Q: What does DFT (r2SCAN) give for a (10-11) slab of karelianite (V2O3) (7.9 Å thick film) (remark: doubtful)?
A: The DOS near E_F (about ±0.2 eV) is 0.432 states/eV per atom, the spin polarization ratio near the Fermi energy is 51.83 % and the maximum site-projected spin moment is 1.736 μ_B.

Task: estimate the hybrid DFT (HSE06) result for a (10-10) slab of CuGe (copper germanide) (P6_3/mmc) (13.1 Å thick film).
Answer: DOS near E_F (about ±0.2 eV) 0.360 states/eV per atom

Task: estimate the hybrid DFT (HSE06) result for a (100) slab of intermetallic SrMgAu5 (I-4m2) (3.6 Å thick film) (remark: doubtful).
Answer: DOS near E_F (about ±0.2 eV) 0.330 states/eV per atom

Q: What does GAM give for a (010) slab of intermetallic V3W3Cr2 (Immm) (8.5 Å thick film) (remark: doubtful)?
A: The DOS near E_F (about ±0.2 eV) is 0.865 states/eV per atom.

Q: What does hybrid DFT (HSE06) give for a (110)-oriented film of intermetallic Hf3RuZn2 (about 9 Å thick, with cobalt in place of the outermost ruthenium)?
A: The DOS near E_F (about ±0.2 eV) is 0.509 states/eV per atom.

Task: estimate the hybrid DFT (HSE06) result for the (11-20) surface of AlSnS2 (R-3m) (5.2 Å film).
Answer: DOS near E_F (about ±0.2 eV) 0.314 states/eV per atom

Task: estimate the DFT-PBEsol result for a (010) slab of Sc3SiSe2 (C2/c) (17.2 Å thick film).
Answer: DOS near E_F (about ±0.2 eV) 0.410 states/eV per atom

Task: estimate the HISS result for a (010)-oriented film of intermetallic CaPtGa2 (about 10 Å thick, with strontium in place of the outermost calcium).
Answer: DOS near E_F (about ±0.2 eV) 0.345 states/eV per atom

Q: What does DFT-PBEsol give for a (11-20) slab of TaCoNiSi3 (tantalum cobalt nickel silicide) (R3m) (5.8 Å thick film)?
A: The DOS near E_F (about ±0.2 eV) is 0.449 states/eV per atom.

Q: What does rMS-RPBEl give for a (100) slab of intermetallic Sr2Cu2Zn (Immm) (8.5 Å thick film)?
A: The DOS near E_F (about ±0.2 eV) is 0.626 states/eV per atom.

Q: What does hybrid DFT (HSE06) give for a (10-10) slab of Sc6RuGe2 (scandium ruthenium germanide) (P-62m) (6.2 Å thick film)?
A: The DOS near E_F (about ±0.2 eV) is 0.534 states/eV per atom.

Q: What does rVV10 give for a two-dimensional structure of V3Te2 (vanadium telluride) (I4/mmm) (3-layer)?
A: The DOS near E_F (about ±0.2 eV) is 0.780 states/eV per atom.

Task: estimate the BEEF-vdW result for intermetallic Mg2LaZn4 (I4/mmm) (remark: doubtful).
Answer: DOS near E_F (about ±0.2 eV) 0.444 states/eV per atom

Task: estimate the DFT (r2SCAN) result for a (100)-oriented film of intermetallic Y8Ag2Ga (thickness ≈ 8 Å, indices referred to the ordered cell, Li substituted for the outermost Ag).
Answer: DOS near E_F (about ±0.2 eV) 1.226 states/eV per atom

Task: estimate the hybrid DFT (HSE06) result for intermetallic SrYGa4 (I-4m2).
Answer: DOS near E_F (about ±0.2 eV) 0.455 states/eV per atom

Task: estimate the DFT (r2SCAN) result for a (11-20) slab of Mn6CN2 (P-31m) (7.1 Å thick film).
Answer: DOS near E_F (about ±0.2 eV) 0.363 states/eV per atom, spin polarization ratio near the Fermi energy 4.28 % and maximum site-projected spin moment 3.476 μ_B

Task: estimate the DFT (r2SCAN) result for a (100) slab of Mn2AlSi (manganese aluminum silicide) (I4/mmm) (7.5 Å thick film).
Answer: DOS near E_F (about ±0.2 eV) 0.336 states/eV per atom, spin polarization ratio near the Fermi energy -32.09 % and maximum site-projected spin moment 3.573 μ_B

Q: What does optB88-vdW give for HfGe (hafnium germanide) (Fm-3m)?
A: The DOS near E_F (about ±0.2 eV) is 0.220 states/eV per atom and the Fermi-surface average of v_F is 5.375 10⁵ m/s.

Task: estimate the TM result for a (110) slab of La5As4S (I4/mmm) (6.1 Å thick film).
Answer: DOS near E_F (about ±0.2 eV) 0.328 states/eV per atom

Task: estimate the DFT (r2SCAN) result for the (11-20) surface of Co3Pd2Ni3 (R3m) (6.4 Å film).
Answer: DOS near E_F (about ±0.2 eV) 0.844 states/eV per atom, spin polarization ratio near the Fermi energy -63.39 % and maximum site-projected spin moment 2.141 μ_B

Q: What does EV93 give for a (11-20) slab of intermetallic FeCoNi2 (P-3m1) (6.2 Å thick film)?
A: The DOS near E_F (about ±0.2 eV) is 1.107 states/eV per atom, the spin polarization ratio near the Fermi energy is -71.74 % and the maximum site-projected spin moment is 3.035 μ_B.

Task: estimate the DFT (LDA) result for a (311)-oriented film of intermetallic YbAl3 (about 8 Å thick, with lead in place of the outermost aluminum).
Answer: DOS near E_F (about ±0.2 eV) 0.553 states/eV per atom

Task: estimate the mTASK result for a (001) slab of intermetallic Ir2Co5 (C2/m) (5.6 Å thick film).
Answer: DOS near E_F (about ±0.2 eV) 0.694 states/eV per atom, spin polarization ratio near the Fermi energy -55.89 % and maximum site-projected spin moment 2.354 μ_B

Q: What does DFT (r2SCAN) give for the (100) surface of LaCoNiAs2 (I-4m2) (6.1 Å film)?
A: The DOS near E_F (about ±0.2 eV) is 0.532 states/eV per atom, the spin polarization ratio near the Fermi energy is 29.77 % and the maximum site-projected spin moment is 1.326 μ_B.

Task: estimate the DFT (LDA) result for a (110) slab of intermetallic Sc2NiGa (P4/mmm) (6.8 Å thick film) (remark: doubtful).
Answer: DOS near E_F (about ±0.2 eV) 0.807 states/eV per atom

Task: estimate the DFT (r2SCAN) result for the (10-10) surface of Ti3Co2Cu3 (P-62m) (16.8 Å film).
Answer: DOS near E_F (about ±0.2 eV) 0.704 states/eV per atom

Q: What does r2SCAN+SOC give for intermetallic ScAgZn2 (F-43m)?
A: The DOS near E_F (about ±0.2 eV) is 0.387 states/eV per atom and the Fermi-surface average of v_F is 6.135 10⁵ m/s.

Task: estimate the hybrid DFT (HSE06) result for a (001)-oriented film of intermetallic TiPt4 (thickness ≈ 14 Å, indices referred to the ordered cell, Ni substituted for the outermost Pt).
Answer: DOS near E_F (about ±0.2 eV) 0.496 states/eV per atom

Q: What does DFT-PBEsol give for a (001) slab of Sc3GeS2 (Immm) (5.6 Å thick film)?
A: The DOS near E_F (about ±0.2 eV) is 0.567 states/eV per atom.

Task: estimate the DFT (LDA) result for the (11-20) surface of Ca2Mg6Y (P6/mmm) (13.6 Å film) (remark: doubtful).
Answer: DOS near E_F (about ±0.2 eV) 1.045 states/eV per atom

Q: What does v2-sregTM give for CeRuSi3 (cerium ruthenium silicide) (I4mm)?
A: The DOS near E_F (about ±0.2 eV) is 0.802 states/eV per atom.

Q: What does HLE17 give for intermetallic Ir5Rh4 (I4/mmm)?
A: The DOS near E_F (about ±0.2 eV) is 1.228 states/eV per atom.